DFT-r2SCAN gives an O atom (bonded to 1 In, 1 Ga and 1 Zn; 2.75 Å from the defect) at an O vacancy holding one H (charge -1; as H on metal; the missing O was bonded to 1 In, 1 Ga and 1 Zn; nearest metals Ga at 1.6 Å, In at 1.9 Å, Zn at 1.9 Å, Ga at 3.2 Å and In at 3.5 Å) in amorphous InGaZnO4 cooled from the melt at 3 K/ps (remark: not checked against measurements; a learned potential made the glass; metals trap two of the electrons, and in HSE06 such forms are almost never as stable as charge +1; includes a lasting rearrangement of the glass; without the cell's charged background, about 0.2 eV higher per unit of positive charge; with the core hole its sign may differ) an O 1s binding energy shift without final-state effects, relative to the O average in the defect-free film of 0.30 eV and a change in the atom's initial-state O 1s binding energy on introducing the defect of -0.22 eV.

DFT-r2SCAN gives an O atom (bonded to 3 In; 3.77 Å from the defect) at an O vacancy (charge 0; the missing O was bonded to 3 In; nearest metals In at 1.8 Å, In at 1.9 Å, In at 2.4 Å, Zn at 3.0 Å and In at 3.8 Å) in a-InZnO (In:Zn = 5:1) (remark: not checked against measurements; a learned potential made the glass; with the core hole its sign may differ) an O 1s binding energy shift without final-state effects, relative to the O average in the defect-free film of 0.05 eV and a change in the atom's initial-state O 1s binding energy on introducing the defect of -0.13 eV.

DFT-r2SCAN predicts that an O atom (bonded to 2 In and 1 Ga; 3.97 Å from the defect) at an O vacancy (charge +2; the missing O was bonded to 1 In, 1 Ga and 1 Zn; nearest metals In at 2.2 Å, Ga at 2.5 Å, Zn at 2.7 Å, Zn at 2.7 Å and In at 3.5 Å) in amorphous mixed oxide of indium, gallium and zinc in the atomic proportions 3:2:1 (remark: not checked against measurements; a learned potential made the glass; without the cell's charged background, about 0.2 eV higher per unit of positive charge; with the core hole its sign may differ) has an O 1s binding energy shift without final-state effects, relative to the O average in the defect-free film of -0.47 eV and a change in the atom's initial-state O 1s binding energy on introducing the defect of 0.04 eV.